Calculated properties

Crystal & Space group & Case & Theory & Remark & Result \\
\hline
PdAuSn2 & P-3m1 & +2% uniaxial strain along [0001], other dimensions held & CHGNet 0.3.0 (machine-learned potential) & - & strain energy 2.625 meV per atom; uniaxial tensile stress (negative in compression) 1.766 GPa \\
PbSiGe2 & P3m1 & +0.75% biaxial strain in the (0001) plane & PET-MAD-S 1.6 (machine-learned potential) & - & strain energy 1.055 meV per atom; average in-plane stress (tensile positive) 0.849 GPa \\
SnHfS2Te2 & - & nanosheet, +3% in-plane uniaxial strain perpendicular to the shortest lattice vector, other dimensions fixed & PBEsol & doubtful & strain energy 5.735 meV per atom \\
24R-silicon carbide & - & under biaxial strain of +2.4% in the (0001) plane & Tersoff (force field) & - & strain energy 19.91 meV per atom; average in-plane stress (tensile positive) 12.99 GPa \\
HfNF & No. 216 & -1.2% [111] uniaxial strain & PBEsol & - & strain energy 0.724 meV per atom; uniaxial tensile stress (negative in compression) -1.694 GPa \\
MoW2Si6 & No. 21 & under biaxial strain of +1% in the (100) plane & PBEsol & - & strain energy 4.214 meV per atom; average in-plane stress (tensile positive) 5.075 GPa \\
ordered CdTe0.25S0.75 & No. 215 & +1.6% [111] uniaxial strain & Stillinger-Weber (force field) & - & strain energy 1.995 meV per atom; uniaxial tensile stress (negative in compression) 1.485 GPa \\
Mo3TiCN3 & No. 156 & under biaxial strain of +1.6% in the (0001) plane & PET-OMAD-S (machine-learned potential) & - & strain energy 8.950 meV per atom; average in-plane stress (tensile positive) 8.897 GPa \\